DFT results

formula & case & theory & remark & result \\
\hline
amorphous Ga-Zn oxide (Ga:Zn = 5:1) & Ga atom (bonded to 4 O; 2.77 Å from the defect) at interstitial H (charge -1; as H on metal; nearest metals Ga at 1.7 Å, Ga at 1.8 Å, Ga at 2.8 Å, Ga at 3.0 Å and Ga at 3.6 Å) & DFT (r2SCAN) & such values missed their lab check; a learned potential made the glass; usually not the lowest form at this charge; includes a lasting rearrangement of the glass & C_Q(⁷¹Ga) 22.2 MHz; EFG asymmetry parameter η 0.48 \\
non-crystalline Ga2O3 & Ga atom (bonded to 5 O at 1.83 to 2.22 Å), quenched, defect-free, sample ID 8 & LAK on r²SCAN geometries & such values missed their lab check; a learned potential made the glass & C_Q(⁷¹Ga) 21.8 MHz \\
amorphous In-Ga-O with In:Ga = 1:5 & Ga atom (bonded to 5 O at 1.86 to 2.05 Å), quenched, defect-free, sample ID 3 & LAK on r²SCAN geometries & such values missed their lab check; a learned potential made the glass & C_Q(⁷¹Ga) -15.1 MHz \\
amorphous In-Ga-Zn oxide (In:Ga:Zn = 2:3:1) & Ga atom (bonded to 5 O at 1.89 to 2.04 Å), defect-free, quenched sample 8 & LAK on r²SCAN geometries & such values missed their lab check; a learned potential made the glass; the sign means little, as η is near 1 & C_Q(⁷¹Ga) -16.6 MHz \\
amorphous Ga-Zn-O with Ga:Zn = 2:1 & Ga atom (bonded to 4 O; 3.34 Å from the defect) at an O vacancy holding one H (charge -1; as H on metal; the missing O was bonded to 2 Ga and 1 Zn; nearest metals Ga at 1.8 Å, Ga at 1.9 Å, Ga at 3.1 Å, Ga at 3.1 Å and Zn at 3.3 Å) & LAK on r²SCAN geometries & such values missed their lab check; a learned potential made the glass; metals trap two of the electrons & C_Q(⁷¹Ga) -6.2 MHz \\